α-GeTe [R3m], -0.75% biaxial strain in the (0001) plane
functional: PBE0@PBE
theoretical smallest direct gap: 1.570 eV

CCaN2 [R-3m], +3% uniaxial strain along [0001]
functional: HSE06@PBE
theoretical smallest direct gap: 5.537 eV